Al3Hf (space group I4/mmm), free-standing [110] nanowire (d = 0.56 nm), D022 structure, 8 atoms per repeat, as Al6Hf2 by PBEsol on rescaled r2SCAN geometries (remark: not checked against measurements; partly reconstructed from the ideal cut) => energy ΔE above the bulk crystalline phase (T = 0 K) 1.433 eV per atom, excess energy normalized by the nominal surface area at 0 K 1.89 J/m²